DFT results

Compound & Symmetry & System & Theory & Remark & Result \\
\hline
SrCaTi$_2$O$_6$ & I$\bar{4}$2m, #121 & (100) surface, 5.4 Å thick layer & PBEsol & - & E$_{vac}$ − E$_{VBM}$ 5.7 eV \\
Ta4Mo & I4/m & - & r2SCAN & - & density of states within about 0.2 eV of the Fermi energy 0.978 states/eV per atom \\
NbCrB8 & C2/m & - & PET-OMat-S (machine-learned potential) & - & v$_t$ (polycrystal) 6.592 km/s; elastic Debye temperature θ$_D$ 1064 K \\
Ge2SnF8 & C2/m & sheet, 1 layer & r2SCAN+rVV10 & - & average nearest-neighbour interatomic distance 1.928 Å; height difference Δz between the highest and lowest atoms 2.757 Å; cell parameter a 7.133 Å; unit-cell parameter b 9.076 Å \\
Li$_2$PtBr$_6$ & P$\bar{3}$1m, #162 & 2D form, 2-layer slab & r2SCAN+D3(BJ) & - & electron affinity χ 5.2 eV \\
Ru$_2$Ni$_5$Ge$_2$Si$_2$ & P3m1, #156 & Pt$_\text{Ni}$ defect (next to 1 Ge, 3 Ni, 6 Ru and 4 Si), 1/15 substitution & HISS & - & density of states within about 0.4 eV of the Fermi energy 0.268 states/eV per atom \\
SrCa$_2$O$_3$ & P$\bar{3}$m1, #164 & Y$_\text{Ca}$ defect, 1/8 substitution & r2SCAN & - & cell parameter a 3.471 Å; length of lattice vector c 8.570 Å; average of the 6 shortest interatomic distances from the doping site 2.344 Å; change in cell volume per atom -0.549 % \\
La$_5$AgZn$_4$ & P4/mmm, #123 & (110) surface, 7.9 Å thick layer & PET-OMat-S (machine-learned potential) & doubtful: the cells may differ in a second way, such as a distortion that only some of them made, so their differences needn't come from the stated change & surface energy 0.7 J/m2 \\
ZrNiAl & P-62m & (10-10) surface, 11.8 Å film & PET-OMat-S (machine-learned potential) & - & surface energy 2.0 J/m2 \\
Fe2Rh3Cu & P-3m1 & (10-10) surface, 7.2 Å film & PBEsol & doubtful: the cells may differ in a second way, such as a distortion that only some of them made, so their differences needn't come from the stated change & average nearest-neighbour interatomic distance 2.504 Å; slab thickness d between the centres of the outermost atoms 5.420 Å; minimum interatomic distance 2.470 Å \\
MnFePd$_3$Ni$_3$ & P4mm, #99 & neutral Fe$_\text{Ni}$ defect (next to 2 Fe, 2 Mn, 6 Ni and 2 Pd), calculated in a cell of 32 atoms & r2SCAN & - & average outward movement of the atoms coordinating the defect site 0.013 Å; largest host-atom relaxation distance 0.044 Å \\
Rh$_3$Pd & I4/mmm, #139 & (100) surface, 3.8 Å thick layer & TASK & - & workfunction 4.6 eV \\
ZnAl2GeN4 & I-42m & Ag substituting for Zn, 1 in 5 & r2SCAN0 & - & theoretical largest eigenvalue gap in the neighborhood of the Fermi level 2.769 eV; net μ$_{spin}$ per cell 1 μ_B; maximum spin magnetic moment on a single atom 0.306 μ_B \\
Nb6Mo5Rh & Immm & (001) surface, 20.3 Å film & PBEsol & - & surface energy 3.0 J/m2 \\
WCuAl & P3$_1$12, #151 & - & BLYP & - & theoretical bandgap energy 0.0 eV \\
Y$_4$CTe$_2$ & C2/m, #12 & (001) surface, 21.8 Å thick layer & LDA & - & density of states within about 0.2 eV of the Fermi energy 0.665 states/eV per atom \\
BaCoSi & P4/nmm, #129 & neutral Ba$_\text{i}$ defect, calculated in a cell of 24 atoms & AM05 & - & density of states within about 0.4 eV of the Fermi energy 0.760 states/eV per atom; maximum spin magnetic moment on a single atom 0.000 μ_B \\
beta-SbO2 & C2/c & (001) surface, 9.1 Å film & r2SCAN & - & workfunction 5.4 eV \\
NaTaOCl$_4$ & C2/m, #12 & - & optB88-vdW & - & formation energy -2.2 eV atom⁻¹ \\
FeAs$_4$ & C2/m, #12 & - & PBEsol & - & bulk modulus B 114 GPa \\
ScZrTi$_2$P$_2$ & I4mm, #107 & - & MACE-MPA-0 (machine-learned potential) & - & formation energy -1.2 eV atom⁻¹ \\
Sr2CoAuN & P4/mmm & Ag substituting for Au, 1 in 6 & LDA & doubtful: it includes the strain energy of another functional's geometry & substitution energy 0.9 eV \\
Fe$_2$CoB$_2$ & P4/mbm, #127 & (101) surface, 7.6 Å thick layer & HSE06 & - & theoretical bandgap energy 0.0 eV \\
Gd$_6$AsO$_8$ & Cm, #8 & close dopant pair & HSE12s & - & theoretical largest eigenvalue gap in the neighborhood of the Fermi level 2.639 eV; theoretical energy gap between occupied and unoccupied states 2.639 eV; net μ$_{spin}$ per cell 84 μ_B; maximum spin magnetic moment on a single atom 6.968 μ_B \\